According to r2SCAN meta-GGA, Ni5Si3 (space group P-1) has a volume of 11 Å³ per atom.

According to r2SCAN meta-GGA, Mg12KO10F5 (space group P4/mmm) has a density of 3.40 g/cm³, an energy above competing phases of 36 meV/atom and a cohesive energy of 5.07 eV/atom.

At the r²SCAN+rVV10 level, CaTe2 (space group Pnnm) shows a magnetic moment of 0.0 μB per atom.

At the an optimally tuned hybrid (PBE-based) level, InGeSiAs (space group I212121) shows a tuned share of exact exchange at short range of 26.1 % and a spread of the Wannier function that it's tuned on of 2.77 Å².

According to r2SCAN meta-GGA, Ru2O5 (space group P42/mnm) has a volume of 13 Å³ per atom.

According to r2SCAN meta-GGA, the (11-22) surface of Pr3Nd2Ge3 (space group P63/mcm) has a surface energy of 0.9 J/m².

At the HSE06 hybrid DFT level, Ag2Ga3AlO8H2 (space group Pm) shows a computed band gap of 3.1 eV.

According to a learned potential, on slabs that it relaxed and DFT didn't, TiMn8Sr5Ba4O27 (space group R3m) has a mean surface energy of the equilibrium shape, from slabs that a learned potential relaxed and DFT didn't of 1.02 J/m², a share of the equilibrium shape on its main form of face, from slabs that a learned potential relaxed and DFT didn't of 60 %, a flatness of the equilibrium shape, from slabs that a learned potential relaxed and DFT didn't of 1, an elongation of the equilibrium shape, from slabs that a learned potential relaxed and DFT didn't of 1.85 and a sphericity of the equilibrium shape, from slabs that a learned potential relaxed and DFT didn't of 0.89.

According to BEEF-vdW, on RPBE's structures, Pt8Te(0001) surface (space group P-3m1) (slab: large) has an adsorption energy of H by BEEF-vdW of -0.15 eV, an adsorption energy of OOH by BEEF-vdW of 3.85 eV and an adsorption energy of H less that of OOH by BEEF-vdW of -4.00 eV.

At the r²SCAN+U level, Mo2WCuCsO10 (space group P21/m) shows a magnetic moment of 0.0 μB per atom.

According to r2SCAN meta-GGA, KNa11BiNb3O16 (space group P1) has a density of 4.22 g/cm³, an energy above competing phases of 23 meV/atom and a cohesive energy of 4.67 eV/atom.

According to r²SCAN+U+rVV10, CrCoCl6 (space group R3) has a volume of 21 Å³ per atom.